Calculated properties

KSr2SbS4 [Cm]
functional: HSE
calculated energy band gap: 2.17 eV

tetragonal CaMgPt2 [P4/mmm]
functional: r²SCAN
net spin moment: 0.00 Bohr magnetons per atom

tetragonal GePoO4 [I41/amd]
functional: r2SCAN+D4
mass per unit volume: 7.24 g/cm^3
decomposition energy ΔE_d (compound minus competing phases): 42 meV atom⁻¹

monoclinic Pb2(NO3)F3 [Cm]
functional: HSE
calculated energy band gap: 4.94 eV

rhombohedral Cs2Ag2Cd [R-3m]
functional: r²SCAN
atomic volume: 48.0 Å^3/atom

ZnIr2S4 [Fd-3m]
functional: r²SCAN
high-frequency dielectric constant: 10.58

orthorhombic Tl2TeS2 [Cmc21]
functional: r2SCAN+rVV10
remark: without LO-TO splitting
highest-frequency Γ mode without LO–TO splitting: 330 cm-1

In3AsSe3 [R3m]
functional: DD-r2SCANH with spin-orbit coupling
calculated energy band gap: 1.55 eV